Simulation summary

molybdenite (MoS$_2$) in P6$_3$/mmc, No. 194, Ti-for-Mo substitution paired with a S-site vacancy, 2H polytype, at the measured lattice, charge -2, atom: Mo with 5 S at 2.37 to 2.40 Å, 2.4 Å from the defect | HSE06 ΔSCF on r²SCAN geometries (remark: such values missed their lab check, which had only other elements) | ΔE$_B$(Mo 3d) relative to the perfect crystal -1.29 eV